Calculated properties

Y3Cu4Zn4 [Immm] / DFT-r2SCAN / width of hyperbolic range: 0.00 eV / mean interband ε2 from 800 to 2500 nm: 47
Li3V(HPO4)(PO4)(OH) [C2/m] / r2SCAN+U / electron mass (along b): 17 m_e
Mg2Fe3Ge [P63/mmc] / DFT-r2SCAN / interband ε2 (0.5 eV): 44 / interband ε2 (0.75 eV): 36 / interband ε2 (1 eV): 41 / interband ε2 (1.25 eV): 25 / interband ε2 (1.5 eV): 23 / interband ε2 (2 eV): 26
CeAuCd [P-62m] / DFT-r2SCAN / sizes of spin moments (with spin-orbit coupling, Ce): 0.94 μB / net spin moment (with spin-orbit coupling): 1.04 μB per formula unit
K2LiBO3 [C2] / DFT-r2SCAN / mean Bader basin volume (K): 18.7 Å³ / mean Bader basin volume (Li): 2.9 Å³ / mean Bader basin volume (B): 1.8 Å³ / mean Bader basin volume (O): 17.4 Å³
Sc6RuTe2 [P-62m] / DFT-r2SCAN / unscreened plasma energy of free electrons: 1.77 eV / least unscreened plasma energy over polarisations: 1.68 eV / lowest plasmon: 15.34 eV / plasmonic quality −ε1/ε2 at 633 nm: 0.23 / sunlight absorbed by an opaque piece: 48 % / daylight through a 10 nm film: 38 %
InAlSn [F-43m] / DFT-r2SCAN / electrons per atom (filled shells, Sn 5s): 1.5 / band centre from the Fermi level (filled shells, Sn 5s): -6.96 eV / electrons per atom (filled shells, Sn 5p): 2.4 / band centre from the Fermi level (filled shells, Sn 5p): -3.30 eV
V5MoAl2 [P-4m2] / DFT-r2SCAN / states at the Fermi level: 0.90 per eV per atom
Ta6PdAu [Pm-3] / DFT-r2SCAN / interband ε2 (3 eV): 17 / interband ε2 (5 eV): 9.8
Al3O3(PO4) [R3m] / DFT-r2SCAN / gap slope with pressure: 45.6 meV/GPa / calculated gap slope with log volume: -8.57 eV / calculated least direct gap slope with log volume: -7.85 eV / hydrostatic bulk modulus: 188 GPa
ThTe [Pm-3m] / r2SCAN+rVV10 / elastic constant (C11): 174 GPa / elastic constant (C12): 48.9 GPa / elastic constant (C44): 54.1 GPa
SrLaO2I [Cmcm] / DFT-HSE06 / calculated band gap: 4.56 eV